{"formula": "alpha-titanium nitride iodide", "sg": "No. 59", "case": "nanosheet, 2 layers", "xc": "SCAN", "ionization energy [eV]": 5.42}
{"formula": "InAlSb2(11-20) surface", "sg": "No. 160", "case": "11.2 Å film", "xc": "MS2", "ionization energy [eV]": 4.87}
{"formula": "Cd3SeTe2", "sg": "Imm2", "case": "(010) surface, 13.5 Å film", "xc": "r²SCAN", "ionization energy [eV]": 5.63}
{"formula": "ZnWO4", "sg": "P2/c", "case": "(010) surface, 11.4 Å film", "xc": "MS2", "ionization energy [eV]": 7.26}
{"formula": "wurtzite CuCl", "sg": "P63mc", "case": "(11-20) surface, 7.6 Å film", "xc": "GGA-PBE", "ionization energy [eV]": 5.07}
{"formula": "zinc-blende silicon carbide(110) surface", "case": "10.8 Å film, hydrogen-capped", "xc": "HSE06@PBE", "ionization energy [eV]": 5.67}
{"formula": "hexagonal WO3", "sg": "P6/mmm", "case": "(11-20) surface, 12.4 Å film", "xc": "r²SCAN", "ionization energy [eV]": 7.32}
{"formula": "LiBeP(100) surface", "sg": "No. 129", "case": "9.0 Å film", "xc": "r²SCAN", "ionization energy [eV]": 4.61}